{"compound": "manganese at the Σ5 [001](310) symmetrical tilt grain boundary in fcc iridium", "system": "substituting for Ir, 4.28 solute atoms per nm²", "method": "r2SCAN + Landauer transport", "remark": "this method missed its lab check on pure metals' clean boundaries; the solute changed the boundary's structure; what a magnetic solute adds depends strongly on the functional; may not be converged", "specific resistance added to the clean boundary's [fΩ m²]": -0.013, "specific resistance [fΩ m²]": 0.776, "mean electron reflection probability [%]": 61.3, "Landauer conductance per area [×10¹⁵ S/m²]": 0.7904}
{"compound": "hydrogen interstitial near the heterointerface of an amorphous La₂O₃ film on amorphous HfO₂", "system": "0.7 Å into the amorphous La2O3 from interface 1, bonded to 1 O at charge +1, bonded to 1 Hf + 2 La at charge -1, Fermi level at the VBM of amorphous La2O3, against H2 molecules", "method": "HISS", "remark": "one site in one model; not converged with the cell's size; not checked against measurements", "formation energy (charge -1) [eV]": 3.82}
{"compound": "cubic yttrium(III) oxide", "system": "Y-site Zr, on the Y site with 6 O neighbours at a mean 2.28 Å, net spin 1 μB at charge 0 and 0 μB at charge -1, in a metastable form at charge -1", "method": "HSE06", "remark": "a lower electronic state was found; such barriers missed their lab check, and real ones can be far lower", "classical capture barrier from the configuration-coordinate curves (electron capture at charge 0) [eV]": 0.15, "Marcus capture barrier (electron capture at charge 0) [eV]": 0.14}
{"compound": "clean AlN(0001̄)-(2×2) with Al adatoms", "system": "neutral Y atom on Al's site, 1.00 nm² cell", "method": "r2SCAN+rVV10", "mean length of the Y atom's bonds to the host (in an adatom's place) [Å]": 2.19, "mean length of the Y atom's bonds to the host (in the second atomic layer) [Å]": 2.24, "mean length of the Y atom's bonds to the host (in the fourth atomic layer) [Å]": 2.17, "mean length of the Y atom's bonds to the host (in the sixth atomic layer) [Å]": 2.31}
{"compound": "a regular Si-N bond near the interface of nitrided SiO2 on the polar faces of 4H-SiC", "system": "0.3 Å into the amorphous SiO2 from interface 1, the Si face, (0001), of 4H-SiC against nitrided SiO2, total charge 0, reaction: Si-N + NH3 → Si-NH2 + H-N", "method": "HISS", "remark": "one path at one site in one model; not checked against measurements", "energy of the initial state relative to the neutral site alone and NH3 in the gas [eV]": 0.05, "energy of the final state relative to the neutral site alone and NH3 in the gas [eV]": 2.50}
{"compound": "diamond (carbon)", "system": "substitutional Co impurity, charge -2, spin 3/2, about Td symmetry, nucleus: C with 4 C at 1.52 to 1.55 Å, 3.92 Å from the atom with the most spin, mean of 12 alike", "method": "HSE06", "principal ¹³C hyperfine value (smallest in size) [MHz]": 6.80, "principal ¹³C hyperfine value (middle in size) [MHz]": 6.81, "principal ¹³C hyperfine value (largest in size) [MHz]": 9.03, "core-polarization part of the isotropic ¹³C hyperfine coupling [MHz]": -0.47}
{"compound": "F-substituted 2H-MoS₂ (P63/mmc, 6.25% of the S sublattice, 2.3×10²¹ dopants/cm³)", "system": "bulk layered crystal, periodic array of neutral dopants, at the undoped r2SCAN+rVV10 lattice, site symmetry m, no spin-orbit coupling", "method": "TASK on r2SCAN+rVV10 geometries", "remark": "not checked against measurements; another form is close in energy, and other methods may prefer it; one dopant per cell can't show mixed charge states", "number of free carriers per dopant in the host's bands": 0.00}
{"compound": "reaction Si2Cl6* → SiCl2SiCl3* + Cl* on Si-terminated PtSi(011) (axes b < a < c) precovered with 3.8 PF3 per nm²", "system": "1.58 nm² cell", "method": "harmonic transition-state theory on RPBE//rev-vdW-DF2", "remark": "the layer has a lower arrangement that the search missed; the surface itself rearranges; DFT didn't follow the whole path; may be too fast, as any rise to the separated fragments isn't counted; the reactant is unbound in this method, so this means little", "log10 of the forward rate constant in s⁻¹ (200 °C)": -18.0, "log10 of the forward rate constant in s⁻¹ (300 °C)": -12.9, "log10 of the forward rate constant in s⁻¹ (400 °C)": -9.3}